DFT results

CdCl2-type cobalt dichloride
functional: rev-vdW-DF2
magnetization M: 1.00 Bohr magnetons per atom

barium platinum silicide Ba2PtSi (Amm2), Ge_Si, 1-in-8 replacement
functional: PBEsol
substitution energy E_sub: -0.10 eV

PtSn2VS7Te (Cm)
functional: rMGGAC
DOS near EF (about ±0.4 eV): 0.290 states/eV per atom
spin polarization near the Fermi level: 49.32 %
maximum site-projected spin moment: 1.670 μ_B

HfPt3S8 (C2/m), sheet, 1 layer
functional: rVV10
E_form: -0.61 eV atom⁻¹

Pd-Sn compound Pd5Sn, (110)-oriented slab, ≈9-Å-thick layer, film plane {111} in the underlying cubic frame
functional: HSE06
DOS near EF (about ±0.2 eV): 0.387 states/eV per atom

Pb6Sn2Se7Te (Pm), neutral Se vacancy (site 1 of 7), 32-atom cell
functional: GAM
calculated maximum bandgap in the neighbourhood of the Fermi energy: 0.398 eV
calculated occupied-unoccupied gap: 0.398 eV

magnesium tantalum boride MgTa3B8 (P6/mmm)
functional: HSE06
DOS near EF (about ±0.4 eV): 0.200 states/eV per atom

wurtzite-derived zinc silicon nitride, As_N (site 2 of 2), 1-in-16 replacement
functional: mBEEF
remark: doubtful: it includes the strain energy of another functional's geometry
substitution energy E_sub: 4.05 eV

Au-Ni-Sn compound AuNi3Sn3 (Cm)
functional: PET-OMat-S (machine-learned potential)
mean atomic volume: 17.7 Å^3/atom

V3TiC2P2 (P3m1), As_P (next to 3 Ti and 3 V), 1-in-8 replacement
functional: TM
DOS near EF (about ±0.4 eV): 0.389 states/eV per atom

Hg2Cd2STe3 (R3m), (11-20) facet, t_film = 4.5 Å
functional: HSEsol
E_vac − E_CBM: 3.57 eV

diindium pentatelluride(II), two-dimensional structure, 2 ML
functional: MS-PBEl
valence band maximum below the vacuum level: 5.06 eV

titanium platinum germanide Ti2Pt9Ge (P4/mmm), neutral Ti_Pt (site 2 of 4), 24-atom simulation cell, with respect to the elemental phases
functional: r2SCAN
defect formation energy: 0.00 eV

ScFeCo2Sb2 (Pmn21), Rh substituting for Co (next to 1 Fe, 4 Sb and 3 Sc), 1 in 8
functional: PET-OMat-S (machine-learned potential)
substitution energy E_sub: -0.58 eV

GaBN2 (P3m1), (11-20) surface, 8.6 Å film
functional: AM05
remark: doubtful: it includes the strain energy of another functional's geometry
surface energy γ: 0.65 J/m2

RuB2 (Pmmn), Ca substituting for Ru, 1 in 8
functional: r2SCAN+SOC
DOS near EF (about ±0.4 eV): 0.266 states/eV per atom

VPtSe3Te (Pm)
functional: LDA
magnetization M: 0.14 Bohr magnetons per atom

titanium nitride Ti6N (P-31m), C_N, 1-in-4 replacement
functional: PBEsol
DOS near EF (about ±0.4 eV): 0.984 states/eV per atom

CaCsHF2 (P4/mmm), Sr_Cs, 1-in-8 replacement
functional: PBEsol
remark: doubtful: the moment doesn't fit the electron count, so bands are partly filled on this k-mesh
calculated maximum bandgap in the neighbourhood of the Fermi energy: 3.821 eV
calculated occupied-unoccupied gap: 0.000 eV

Lu2CAt2 (P-3m1), two-dimensional structure, thickness 1 layer
functional: PET-MAD-S 1.6 (machine-learned potential)
remark: doubtful: it includes the strain energy of another functional's geometry
E_form: -1.05 eV atom⁻¹

Sb6S2Se2Te5 (C2/m), two-dimensional structure, thickness 1 layer
functional: LDA
E_vac − E_CBM: 4.72 eV

Hf-Zr-Fe-Al compound Hf2ZrFe6Al3 (Immm)
functional: MACE-MPA-0 (machine-learned potential)
E_form: -0.32 eV atom⁻¹

Fe2Al (I41/amd), (110) surface, 7.6 Å film
functional: r2SCAN
electron work function: 4.00 eV

indium gallium aluminum nitride In2GaAl5N8 (Cm), neutral Ga_In (site 1 of 2), periodic cell with 32 atoms
functional: HSE06
calculated maximum bandgap in the neighbourhood of the Fermi energy: 3.333 eV
calculated occupied-unoccupied gap: 3.333 eV